Simulation summary

We ran MACE-MPA-0 (machine-learned potential) on Pd₂CuAgBr₁₂ [C2/m, monoclinic] (remark: doubtful: it includes the strain energy of another functional's geometry) and found that its enthalpy of formation is -0.37 eV atom⁻¹.

When Sc₄Se₃STe₂ [Cm, monoclinic] is calculated with rVV10, the enthalpy of formation is -1.52 eV atom⁻¹.

When TaTi₃V₆Cu₂ [R3m, rhombohedral] is calculated with SG4 (remark: doubtful: it includes the strain energy of another functional's geometry), the enthalpy of formation is 0.01 eV atom⁻¹.

When UPTe [I4/mmm] is calculated with rVV10 (remark: doubtful: it includes the strain energy of another functional's geometry), the enthalpy of formation is -0.72 eV atom⁻¹.